- α-AlF3(01-12) at its sixfold-coordinated site, ligand transfer F* + SOCl2 → Cl* + SOFCl, which hands Cl to a top Al atom (originally bonded to 6 F), 1.92 nm² slab cell: rev-vdW-DF2//r²SCAN+rVV10 (remark: r2SCAN+rVV10 missed its lab check on barriers; a lower path may exist; the saddle may be that of another motion) activation barrier (from the adsorbed state) 0.97 eV, transition-state energy (relative to the separated reactants) -0.30 eV, reverse barrier (from the adsorbed products) 0.30 eV, overall barrier (largest rise from any state to a later one, desorption included) 1.62 eV
- amorphous Nb2O5 network, reaction Nb-O + NH3 → Nb-NH2 + H-O of one molecule with one Nb-O bond, one bond chosen as representative, 2.05 Å long, coordination 7 O at the attacked Nb and 2 Nb at the leaving O, angle at that O 110°: PBE0-D3(BJ) on r²SCAN+rVV10 geometries (remark: barely checked against measurements; a learned potential made the glass; other bonds change too; probably about 0.2 eV too low, to judge by coupled cluster on molecules; the search is unsure in glasses with a metal; includes the molecule's move from another atom, where it may react more easily; the attacked bond doesn't fully break) activation barrier (from the molecule's lowest state beside the bond) 2.00 eV
- β-Si3N4(0001) with 6.0 NH2 and 6.0 NH per nm², etch step (*N)2(*NH)SiH + HF(g) + H2O(g) → (*N)2SiHF···*NH2 + H2O(g) (HF adding across the Si-N back bond (to *NH), with H2O as the proton's relay), 1.50 nm² cell: r²SCAN+rVV10 (remark: this method missed its lab check on barriers) activation barrier (from the adsorbed state) 1.06 eV, overall barrier (largest rise from any state to a later one, desorption included) 1.36 eV
- Si(100)(2×1)-F, one F atop each dimer atom, etch step F(g) → F (on its neighbour Si), with the surface's Si-Si parted (the first reaction of F• near the Si-Si back bond of (*Ge)(*Si)SiF2; once the site has reacted with 1 F2; Ge in place of one of the site's Si neighbours), 1.18 nm² slab cell: r²SCAN+rVV10 (remark: this method missed its lab check on barriers; another bond may react more easily; no saddle was found; semilocal DFT tends to lower or remove radicals' barriers) activation barrier (from the start of the path) 0.00 eV
- amorphous Ta2O5 with 4.7 OH per nm², reaction O-H* + O-AlMeCl* → (O)2AlCl* + CH4 (later ligand exchange; following O-H* + AlMe2Cl → O-AlMeCl* + CH4; the grafted Al is bonded to one O and two OH of the surface), 1.27 nm² cell: r²SCAN+rVV10 (remark: this method missed its lab check on barriers; one patch of a glass that a learned potential made) activation barrier 0.74 eV, reverse barrier (from the adsorbed products) 1.19 eV
- otherwise clean InP(111)A-2×2, reaction C2H5* + H* → C2H6(g) (recombinative desorption) at two bonded surface atoms (In-C2H5 and P-H), in-plane supercell area 1.80 nm²: rev-vdW-DF2//r²SCAN+rVV10 (remark: r2SCAN+rVV10 missed its lab check on barriers; a higher saddle may lie on the way) activation barrier 1.54 eV, reverse barrier (from the adsorbed products) 2.13 eV
- otherwise clean Si0.5Ge0.5(001)-2×1, strained to the lattice of Si (−2.0%), reaction NH* → N* + H* (decomposition of an adsorbed fragment; the group's H moves to a surface Ge atom that is bonded to its site) bridging neighbouring atoms of two dimers in one row (Si and Si), 2.36 nm² cell: rev-vdW-DF2//r²SCAN+rVV10 (remark: r2SCAN+rVV10 missed its lab check on barriers; one random arrangement of the alloy; the surface rearranged as it relaxed) activation barrier 1.95 eV, reverse barrier 1.18 eV
- otherwise clean GaN(10-10), strained by +1.5% in its plane, reaction H* + H* → H2(g) (recombinative desorption) at two bonded surface atoms (Ga-H and N-H), 1.35 nm² cell: ωB97M-V//r²SCAN+rVV10 (remark: r2SCAN+rVV10 missed its lab check on barriers) activation barrier 2.64 eV, reverse barrier (from the adsorbed products) 0.82 eV